Crystal & Symmetry & System & Method & Remark & Result \\
\hline
CdZrF6 & Fm-3m & (001) surface, 12.7 Å film & MACE-MPA-0+D3(BJ) (machine-learned potential) & - & γ_surf 0.4 J/m2 \\
RbLi₂YCl₆ & #148 & neutral lithium self-interstitial (Liᵢ), 40-atom cell & HSE12s & - & calculated largest gap near EF 6.540 eV; total spin moment per cell 1 Bohr magnetons; largest single-site spin moment (m_max) 0.153 Bohr magnetons \\
WCo8 & I4/mmm & - & PBEsol+DMFT & - & largest long-lived d-shell local moment in the paramagnetic state 0.558 Bohr magnetons; largest instantaneous d-shell magnetic moment 1.563 Bohr magnetons; quasiparticle mass enhancement factor m*/mb 1.926 \\
(010) SrV₂O₆ surface & #12 & 5.4 Å film & HISS+SOC & - & calculated direct band gap 4.423 eV \\
Hf₃NiGe₂ & #62 & - & PET-OMat-S (machine-learned potential) & - & heat of formation -0.7 eV/atom \\
MoPt₃ & #194 & - & r2SCAN & - & density of electronic states g(E) within roughly 0.4 eV on either side of the Fermi level 0.736 states/eV per atom \\
BiO₂ & #2 & scandium incorporated on the bismuth sublattice (ScBi) (6-fold site), 1 in 12 & PET-OMat-S (machine-learned potential) & - & substitution energy -3.8 eV \\
(100) Hf₆C₃N₂O surface & #12 & 6.8 Å film & PBEsol & - & density of electronic states g(E) within roughly 0.2 eV on either side of the Fermi level 0.229 states/eV per atom \\
Ru₂Rh₃Co₅ & #156 & iron incorporated on the cobalt sublattice (FeCo) (site 5 of 5), 5% Fe & OFR2 & - & density of electronic states g(E) within roughly 0.4 eV on either side of the Fermi level 1.148 states/eV per atom; spin polarization near EF -14.88 %; total spin moment per cell 38.65 Bohr magnetons; largest single-site spin moment (m_max) 2.763 Bohr magnetons \\
(112̄0) Sr₂NiCu surface & #160 & 6.2 Å film & r2SCAN & - & density of electronic states g(E) within roughly 0.2 eV on either side of the Fermi level 0.812 states/eV per atom \\
(010) InAlPSb surface & #11 & 9.9 Å film & HSE12+SOC & - & density of electronic states g(E) within roughly 0.2 eV on either side of the Fermi level 0.244 states/eV per atom \\
Mn₂Co₂₁B₆ & #225 & zinc incorporated on the cobalt sublattice (ZnCo) (3-fold site), 1 in 21 & SOGGA11 & doubtful: it includes the strain energy of another functional's geometry & substitution energy 0.6 eV \\
MgAu₁₄Al & #123 & neutral vacant gold site (VAu) (site 5 of 5), 32-atom cell, from the pure elements & r2SCAN & - & E_form 0.5 eV \\
(110) Sc₃CoZn₂ surface & #123 & 6.8 Å film & PBEsol & - & magnetic moment 0.0 μ_B/atom \\
(110) Pd₂AuBi surface & #225 & 4.6 Å film & HISS & - & work function φ 4.5 eV \\
Ga₂SSe₂ & #8 & - & HSE06 & - & calculated E_gap 2.4 eV \\
Fe4Co & P-3m1 & (0001) surface, 19.2 Å film & HSE12 & doubtful: it includes the strain energy of another functional's geometry & γ_surf 2.6 J/m2 \\
Co₅Ag₃ & #44 & - & optPBE-vdW & - & magnetic moment 1.0 μ_B/atom \\
tetradymite-type Bi₂Te₂Se & #166 & silicon incorporated on the bismuth sublattice (SiBi), 1 in 14 & rVV10 & - & substitution energy 1.4 eV \\
Ti₂Pt₂Cu₂InAl & #115 & neutral antisite titanium on the aluminum sublattice (TiAl), 32-atom cell & r2SCAN & - & density of electronic states g(E) within roughly 0.4 eV on either side of the Fermi level 0.412 states/eV per atom \\
FeCuPd₈Pt & #8 & - & PBEsol & - & density of electronic states g(E) within roughly 0.4 eV on either side of the Fermi level 1.123 states/eV per atom; spin polarization near EF -12.37 %; largest single-site spin moment (m_max) 3.259 Bohr magnetons; mixing enthalpy with respect to C2/m Fe₂Pd₈Pt and C2/m Cu₂Pd₈Pt -5.325 meV per atom \\
Ti₃Sn₆S₆P₂Se₁₀ & #1 & close pair & HSE06+D3(BJ) & doubtful: it includes the strain energy of another functional's geometry & pairwise interaction energy ΔE_int (positive = repulsive) -0.032 eV \\
(0001) In₂Se surface & #194 & 16.9 Å film & PBEsol & - & γ_surf 0.3 J/m2 \\
(010) Sc₂FeSi₂ surface & #12 & 5.9 Å film & PBEsol & - & γ_surf 2.3 J/m2 \\